Simulation summary

Task: estimate the PBEsol result for a (11-20) slab of HfZrN2 in P63/mmc (slab thickness = 4.8 Å).
Answer: E_surf 2.84 J m⁻²